* O vacancy with added N near the interface of amorphous HfO2 on monolayer WSe2, z = 2.0 Å into amorphous HfO2, with z = 0 at interface 1: r2SCAN+rVV10 (remark: one site in one model; one charge is only metastable; the same calculation in HSE06 missed its lab check) (0/-1) charge transition level above the VBM of monolayer WSe2 -0.39 eV